Relaxed structures from a DFT study of Ga on Si's site next to interstitial Na in SiO2 (P3221)

They can include metastable forms, forms that only their symmetry keeps from distorting, and reference structures, such as a clean host or a free molecule. Many lattices were held, and may come from another functional. Learned potentials proposed many of the starting structures, and made any amorphous part.

A supercell with the defect (1 Ga, 1 Na, 96 O and 47 Si atoms, charge +1, net moment 1 μB), relaxed in HSE06:
145
Lattice="-12.2981 4.2602 0 -2.4596 -12.7805 0 7.3788 4.2602 10.8321" pbc="T T T"
Si -6.041 -10.511 0.014
Si -3.72 -6.19 0.041
Si -1.183 -2.002 0.025
Si -8.504 2.297 0.008
Si -8.445 -6.354 0.061
O -2.189 -6.035 0.522
O -4.579 -10.26 0.648
O -9.594 -1.844 0.641
O -12.01 2.498 0.628
O -11.859 -5.838 0.651
O -4.646 -1.773 0.656
O -7.051 2.511 0.659
O -7.046 -6.152 0.793
O -12.07 -2.652 1.04
O -9.527 -6.909 1.138
O -7.105 -2.534 1.127
O -2.19 -2.452 1.203
O -9.522 1.811 1.157
O -4.586 1.802 1.185
O -4.568 -6.679 1.321
O -2.208 -11.127 1.378
Si -1.209 -6.566 1.695
Si -10.916 -6.592 1.846
Si -8.543 -2.279 1.792
Si -3.661 -2.271 1.832
Si -10.998 1.986 1.769
Si -6.047 2.018 1.82
Si -3.685 -10.79 1.895
Si -6.029 -6.551 1.977
O -11.446 0.551 2.35
O -11.634 -7.909 2.361
O -1.783 -7.919 2.355
O -9.039 -3.655 2.47
O -4.182 -3.66 2.463
O -6.556 0.635 2.469
O -1.89 0.653 2.48
O -6.466 -7.948 2.642
O -1.062 -5.433 2.834
O -8.427 -1.145 2.934
O -10.878 -5.449 2.959
O -3.639 -1.196 3.039
O 1.29 -1.172 2.951
O -5.992 3.145 2.974
O -3.637 -9.661 3.054
O -6.038 -5.394 3.101
Si -0.119 -4.306 3.491
Si -2.644 -8.511 3.591
Si -9.969 -4.27 3.625
Si -7.499 -0.009 3.605
Si -10.094 4.258 3.556
Si -7.511 -8.56 3.71
Si -5.054 -4.258 3.681
Si -2.715 -0.037 3.665
O -1.006 -3.103 4.087
O -10.966 -3.168 4.223
O -8.466 1.114 4.242
O 1.319 1.15 4.23
O -8.442 -7.381 4.294
O -3.536 -7.365 4.275
O -5.944 -3.117 4.389
O -3.664 1.027 4.411
O -1.618 -9.102 4.691
O 0.755 -4.927 4.696
O -1.676 -0.642 4.742
O -9.108 3.651 4.668
O -9.06 -4.893 4.791
O -4.075 -4.865 4.806
O -6.557 -0.615 4.779
O -4.238 3.54 4.927
Si -1.092 -2.036 5.286
Si -8.572 2.295 5.33
Si -3.596 -6.261 5.447
Si 1.28 -6.288 5.368
Si 1.305 2.295 5.369
Si -8.523 -6.261 5.455
Si -6.058 -1.966 5.499
Si -3.726 2.153 5.555
O -7.106 2.647 5.912
O -9.544 -1.792 5.973
O 0.321 -1.77 6.002
O 2.768 2.475 6.017
O -7.08 -5.989 6.107
O -2.141 -6.039 6.087
O -2.291 2.375 6.23
O -4.641 -1.712 6.276
O -2.111 -2.645 6.377
O 2.777 -2.433 6.547
O 0.278 1.861 6.526
O -4.623 -6.765 6.585
O 0.318 -6.773 6.564
O -7.078 6.025 6.603
O -7.097 -2.362 6.669
O -4.783 1.651 6.698
Si -1.124 -6.527 7.234
Si -3.457 -2.392 7.177
Si -8.607 -2.212 7.214
Si 1.315 -2.226 7.19
Si 3.75 2.011 7.213
Si -6.263 2.135 7.167
Si -6.061 -6.491 7.255
Si -1.125 2.015 7.277
O -3.936 -3.787 7.798
O 0.829 -3.619 7.835
O -6.972 0.822 7.796
O -1.637 -7.899 7.897
O 3.228 -7.864 7.87
O 3.242 0.635 7.879
O -4.145 4.928 7.918
O -1.438 0.595 7.981
O 1.35 -1.099 8.348
Na -5.149 -0.322 8.323
O -6.125 3.24 8.311
O -5.946 -5.357 8.399
O -1.023 -5.397 8.379
O 3.612 -5.325 8.356
O -3.195 -1.294 8.364
O -1.076 3.156 8.41
O 3.803 3.154 8.35
Si 2.296 -8.516 9.019
Si -0.074 -4.265 9.006
Si -4.948 -4.238 8.986
Si 4.453 -4.118 9.004
Si 2.267 0.046 9.019
Si -5.102 4.26 9.025
Si -2.363 -0.094 9.081
Si -0.136 4.296 9.052
O -5.725 -2.918 9.451
O -3.481 0.953 9.635
O 1.331 1.215 9.611
O 1.379 -7.387 9.703
O -1.003 -3.12 9.663
O 3.503 -3.032 9.693
O -1.072 5.455 9.663
O -6.021 5.345 9.759
O -6.726 -0.381 10.033
O -4.167 3.467 10.071
O 5.702 3.614 10.149
O 0.848 -4.872 10.176
O -4.088 -4.826 10.217
O 0.761 3.684 10.244
O -1.539 -0.66 10.329
O 3.129 -0.543 10.256
Ga -6.302 -1.932 10.82
Si -3.633 2.128 10.771
Si 1.282 2.278 10.826
